Simulation summary

At the r2SCAN-D4//ωB97X-D3(BJ) level, the gas-phase protolysis SiCl(CH3)3 + CH3SH → SiCl(CH3)2(SCH3) + CH4 (remark: the same calculation in ωB97M-V missed its lab check on activation energies) shows a H(TS) − H(separated reactants) at 298 K on the singlet (S = 0) surface of 191.4 kJ mol⁻¹.
According to r2SCAN-D4//ωB97X-D3(BJ), the protolytic elimination of C₂H₆ from Al(C₂H₅)Cl₂ + HCl to form AlCl₃ in the gas phase (remark: the same calculation in ωB97M-V missed its lab check on activation energies) has a H(TS) − H(separated reactants) at 298 K on the singlet (S = 0) surface of -10.8 kJ mol⁻¹.
According to r2SCAN-D4//ωB97X-D3(BJ), the vapor-phase protonolysis of Ir(acac)(CO)₂ with HBr, yielding IrBr(CO)₂ + 4-hydroxypent-3-en-2-one (Hacac: acetylacetone (enol), acac: acetylacetonate) (remark: the same calculation in ωB97M-V missed its lab check on activation energies; the saddle lies below the separated products) has a H(TS) − H(separated reactants) at 298 K on the singlet (S = 0) surface of 52.6 kJ mol⁻¹.
At the r2SCAN-D4//ωB97X-D3(BJ) level, the gas-phase protolysis WH2Cp2 + CH3CH(CH3)OH → WH(CH3CH(CH3)O)Cp2 + H2 (remark: the same calculation in ωB97M-V missed its lab check on activation energies) shows a H(TS) − H(separated reactants) at 298 K on the singlet (S = 0) surface of 205.5 kJ mol⁻¹.
At the PBE0-D3(BJ)//ωB97X-D3(BJ) level, the gas-phase protolysis MoHCp2I + HI → MoCp2I2 + H2 (remark: the same calculation in ωB97M-V missed its lab check on activation energies) shows a H(TS) − H(separated reactants) at 298 K on the singlet (S = 0) surface of 94.6 kJ mol⁻¹.
At the PBE0-D3(BJ)//ωB97X-D3(BJ) level, the gas-phase protolysis GaF3 + PH3 → Ga(PH2)F2 + HF (remark: the same calculation in ωB97M-V missed its lab check on activation energies) shows a H(TS) − H(separated reactants) at 298 K on the singlet (S = 0) surface of 18.7 kJ mol⁻¹.
According to CCSD(T)//ωB97X-D3(BJ), the silylation channel of the gas-phase SiF₄ + SiHCl₃ reaction leading to SiCl₃SiF₃ + HF (remark: not checked against measurements) has a H(TS) − H(separated reactants) at 298 K on the singlet (S = 0) surface of 330.7 kJ mol⁻¹.
According to r2SCAN-D4//ωB97X-D3(BJ), the insertion channel of the gas-phase SiF₂ + SiH(CH₃)₃ reaction leading to CH₃Si(CH₃)₂SiHF₂ (remark: the same calculation in ωB97M-V missed its lab check on activation energies) has a H(TS) − H(separated reactants) at 298 K on the singlet (S = 0) surface of 64.5 kJ mol⁻¹.